{"formula": "vacuum-separated ZrO₂ (110) slab containing 8 cation layers and constructed from the monoclinic structure (space group P21/c)", "case": "after adsorption of 3 HCl per 39 Å² on each of the two surfaces", "xc": "r2SCAN+rVV10", "remark": "not checked against measurements", "spacing between cation layers 1 and 2 (counted from the surface, mean of both faces) [Å]": 1.624, "spacing between cation layers 2 and 3 (counted from the surface, mean of both faces) [Å]": 2.048, "spacing between cation layers 3 and 4 (counted from the surface, mean of both faces) [Å]": 1.572, "spacing between cation layers 4 and 5 (counted from the surface, mean of both faces) [Å]": 2.083}
{"formula": "Sc-doped tetragonal (P42/nmc) HfO₂ with Sc on 18.8% of cation sites and compensating vacancies on 4.69% of O sites", "case": "relaxed lattice parameters and positions (zero stress), one Hf₂₆Sc₆O₆₁ SQS, no configurational averaging", "xc": "HSE06 on r2SCAN+rVV10 geometries", "remark": "not checked against measurements; the tetragonal cell is distorted, and is tetragonal only on average; nearer to cubic than to tetragonal", "calculated band gap (counting any defect levels) [eV]": 5.93}
{"formula": "cubic cobalt monosilicide (CoSi)", "sg": "P2₁3", "case": "substitutional Hf impurity at the Co site", "xc": "RPBE", "remark": "not checked against measurements; may not be converged with the cell's size", "formation energy relative to that of Hf's most stable site (extreme Co-rich limit, where a native defect costs no energy) [eV]": 3.47, "formation energy relative to that of Hf's most stable site (extreme Si-rich limit, where a native defect costs no energy) [eV]": 0.02, "formation energy relative to that of Hf's most stable site (chemical potentials midway between their two extremes) [eV]": 1.74}
{"formula": "α-cristobalite SiO2(101) with 4.9 single silanols per nm²", "case": "reaction O-BCl2* + H → O-BCl* + HCl (ligand's removal by a hydrogen atom; following O-H* + BCl3 → O-BCl2* + HCl; the grafted B is bonded to one O of the surface), 1.63 nm² cell", "xc": "transition-state theory on rev-vdW-DF2//r2SCAN+rVV10", "remark": "not checked against measurements", "log10 of the rate of crossing the barrier in s⁻¹ (from the gas at 1 Torr, per free site, 100 °C)": -3.7, "log10 of the rate of crossing the barrier in s⁻¹ (from the gas at 1 Torr, per free site, 200 °C)": -1.8, "log10 of the rate of crossing the barrier in s⁻¹ (from the gas at 1 Torr, per free site, 300 °C)": -0.5, "log10 of the rate of crossing the barrier in s⁻¹ (from the gas at 1 Torr, per free site, 400 °C)": 0.4}
{"formula": "GaCl⁺ + F + 2e⁻ channel in electron ionization of gaseous GaFCl", "xc": "B2GP-PLYP-D3(BJ)//ωB97X-D3(BJ)", "remark": "not checked against measurements", "thermochemical threshold energy at 0 K [eV]": 12.93}
{"formula": "an adlayer of SiCl on Cu(111)", "case": "0.9 nm² cell", "xc": "rev-vdW-DF2", "remark": "at best metastable in rev-vdW-DF2", "work function (7.8 per nm²) [eV]": 5.68, "mean Bader charge per adsorbate (7.8 per nm²) [e]": 0.07, "work function (8.9 per nm²) [eV]": 5.76, "mean Bader charge per adsorbate (8.9 per nm²) [e]": 0.05}
{"formula": "In₀.₅Ga₀.₅P(001)-(2×2), H-covered", "case": "reaction CH3(g) + H* → CH4(g) (abstraction by a radical) at a surface P atom, one H per dimer, 1.28 nm² cell", "xc": "r2SCAN+rVV10", "remark": "one random arrangement of the alloy", "zero-point correction to the adsorption energy before reaction [eV]": 0.04, "zero-point correction to the reaction energy (from the separated reactants to the separated products) [eV]": 0.17}
{"formula": "free-standing (001) slab of tetragonal (P42/nmc) HfO₂ with 6 cation layers", "case": "hkl in the 3.6 × 3.6 × 5.2 Å cell setting, 2 H₂O/25 Å² adsorbed on each face", "xc": "r2SCAN+rVV10", "remark": "not checked against measurements; the film left that phase as it relaxed, and what it became depends on the search; sensitive to the arrangement of H", "mean bond length of O bound to 2 cations (at the face with the higher vacuum level) [Å]": 2.01, "mean Bader charge of O bound to 2 cations (at the face with the higher vacuum level) [e]": -1.28, "mean bond length of O bound to 3 cations (at the face with the higher vacuum level) [Å]": 2.07, "mean Bader charge of O bound to 3 cations (at the face with the higher vacuum level) [e]": -1.30, "mean bond length of OH bound to 2 cations (at the face with the higher vacuum level) [Å]": 2.19, "mean Bader charge of OH bound to 2 cations (at the face with the higher vacuum level) [e]": -0.69}
{"formula": "pristine tungsten (110) substrate", "case": "O atom (in ClMoO2; bonded to Mo, and to W of the surface; one of 2 alike) of reacted MoO2Cl2 (split into ClMoO2 (on W) and Cl (on W)), θ = 0.88 nm⁻²", "xc": "r2SCAN ΔSCF on r2SCAN+rVV10 geometries", "remark": "its lab check passed, but had no case like this; other products may be lower", "core-level O 1s binding energy (from the Fermi level, calibrated to one measured line) [eV]": 529.97}
{"formula": "amorphous InGaZnO₄ with 6.9 OH groups/nm²", "case": "surface Zn atom (bonded to 3 O, and to N of the adsorbate; 1.2 Å below the adsorbate-free surface's top heavy atom) beside intact adsorbed pyridine, θ = 0.86 nm⁻²", "xc": "PBEsol ΔSCF on r2SCAN+rVV10 geometries", "remark": "its lab check passed, but had no case like this; one small patch, and a learned potential made the glass; the surface is metastable, as it has a lower form; its calibration, in a metal, may not carry over; a bond of the surface opens", "core-level Zn 2p3/2 binding energy (from the vacuum level of the adsorbate-free surface, calibrated to one measured line) [eV]": 1025.78}
{"formula": "gaseous CrO2H(OiPr)", "case": "name: hydrido(isopropoxo)dioxochromium", "xc": "r2SCAN-D4//ωB97X-D3(BJ)", "remark": "not checked against measurements; the double hybrid and the other functionals disagree", "vertical ionization energy [eV]": 10.56, "adiabatic ionization energy (the cation is rearranged) [eV]": 7.54, "vertical electron affinity [eV]": 1.56, "adiabatic electron affinity [eV]": 2.29, "anion vertical detachment energy [eV]": 2.73}
{"formula": "isolated neutral Tc–In diatomic system", "case": "collision: head-on, energy: CM frame, electronic state: lowest found", "xc": "scalar-relativistic ωB97M-V", "remark": "not checked against measurements", "distance of closest approach (at 1000 eV) [Å]": 0.701, "distance of closest approach (at 3000 eV) [Å]": 0.502}
{"formula": "the reaction NH2NH* → NH2N* + H* on Ru(0001)", "xc": "RPBE//rev-vdW-DF2", "activation barrier from the adsorbed reactant [eV]": 1.30}
{"formula": "Heusler Cu₂ScAl", "case": "Fuchs–Sondheimer p = 0, no grain-boundary scattering, averaged over orientations", "xc": "r2SCAN + a Boltzmann size-effect model", "remark": "not checked against measurements; its bulk resistivity comes from a calculation that missed its lab check", "thin-film resistivity at 295 K (5 nm thick) [μΩ cm]": 26.3, "thin-film resistivity at 295 K (10 nm thick) [μΩ cm]": 19.8, "thin-film resistivity at 295 K (20 nm thick) [μΩ cm]": 16.4, "thin-film resistivity at 295 K (50 nm thick) [μΩ cm]": 14.4}
{"formula": "Al–Sc co-doped polar o-phase HfO₂ (Pca2_1) with Al on 6.25% and Sc on 6.25% of cation sites, compensated by vacancies on 3.12% of O sites", "case": "relaxed lattice parameters and positions (zero stress), one Hf₂₈Al₂Sc₂O₆₂ SQS, no configurational averaging", "xc": "LDA", "remark": "not checked against measurements", "lattice constant a [Å]": 5.128, "lattice constant b [Å]": 4.980, "lattice constant c [Å]": 4.995}
{"formula": "amorphous InGaZnO_x (In/Ga/Zn molar ratio 2/3/1)", "case": "In atom (bonded to 5 O; 3.57 Å from the defect) at interstitial H (charge +1; as a hydroxyl; nearest metals Ga at 2.6 Å, In at 2.6 Å, Ga at 2.7 Å, In at 2.8 Å and In at 3.0 Å)", "xc": "LAK on r2SCAN geometries", "remark": "such values missed their lab check, which had only other elements; a learned potential made the glass", "quadrupole coupling C_Q of ¹¹⁵In [MHz]": -198}